Calculated properties

[DFT (PBEsol)] CsCl-type NiAl bicrystal with Cl-for-Ni substitution at its Σ5 (310)[001] symmetric tilt boundary, 1.29 solute atoms/nm² (remark: not checked against measurements): segregation energy from the same sort of site in bulk NiAl (negative if bound) at the most stable site = -1.73 eV